crystal; symmetry; system; functional; remark; result; observed
rhombohedral Sb2Te3; R-3m; +1.12% [1-100]/[0001] shear strain; r2SCANh; -; calculated band-gap energy 0.50 eV; unstrained Sb2Te3 (rhombohedral, R-3m): band gap = 0.3 eV
Fe2Co3Ge; P-3m1; -; r2SCAN; -; V/N 11.6 Å3/atom; -
La4SiSbS2; Imma; -; PBEsol; -; heat of formation -1.57 eV/atom; -
Ca2Ti2SnO8 (calcium titanium tin oxide); C2/m; ε = +3% along [001], all other strain components zero; LDA; doubtful; CBM effective mass 2.10 m0; -